Simulation summary

gaseous HfF2(OH)2, name: difluorodihydroxohafnium by binary-encounter-Bethe (BEB) theory on G0W0 levels//ωB97X-D3(BJ) (remark: not checked against measurements) → σ_ion (total, electron impact, 15 eV) 0.515 Å², σ_ion (total, electron impact, 20 eV) 2.44 Å², σ_ion (total, electron impact, 30 eV) 5.49 Å², σ_ion (total, electron impact, 50 eV) 8.59 Å², σ_ion (total, electron impact, 70 eV) 9.82 Å², σ_ion (total, electron impact, 100 eV) 10.3 Å²